DFT results

Crystal	Space group	System	Theory	Result
tetragonal MoO (molybdenum monoxide)	P42/mmc	(101) face	r2SCAN+U	surface energy γ 1.1 J m-2
cubic Ba3GeO	Pm-3m	(221) face	r2SCAN+rVV10	surface energy γ 0.7 J m-2
rhombohedral ordered Ga0.5Al0.5Sb	R3m	-	r2SCAN+rVV10	theoretical density 4.89 g/cm3; formation energy ΔEcp relative to the most competing phases 3 meV per atom; crystal binding energy relative to isolated atoms 3.30 eV atom⁻¹
triclinic NaPTeO5	P-1	-	G₀W₀@r2SCAN	theoretical lowest direct QP bandgap (G0W0, before subtracting the exciton binding energy) 6.20 eV
monoclinic Ga3CsS5	P21/c	-	r2SCAN meta-GGA	r2SCAN electronic dielectric constant 4.34
rhombohedral VFeO3	R3c	-	r2SCAN+U	theoretical smallest direct gap 1.31 eV
HfTi2Nb3	Cmmm	(130) surface	GGA-PBEsol	surface energy γ 2.1 J m-2
orthorhombic Tc3Mo2Nb3	Pmmm	-	phonons alone in r2SCAN, at 300 K	electronic mean free path ℓ at T = 300 K calculated with r²SCAN 24.8 nm
monoclinic CdCuK2SiAs3	Pm	-	r2SCAN+rVV10	E_f -0.3 eV atom⁻¹
2H-silicon carbide	-	carriers: electrons	a thermal average over PBEsol's bands (fitted to HSE06's)	electron conductivity effective mass (HSE06) 0.344 m_e
alpha-beryllium nitride	-	-	r2SCAN meta-GGA	lowest optical phonon frequency at Γ 399 1/cm; highest Γ-point phonon frequency without LO–TO splitting 1006 1/cm
orthorhombic MoNbF8	Cmmm	-	r2SCAN+U+rVV10	theoretical density 4.55 g/cm3; formation energy ΔEcp relative to the most competing phases 121 meV per atom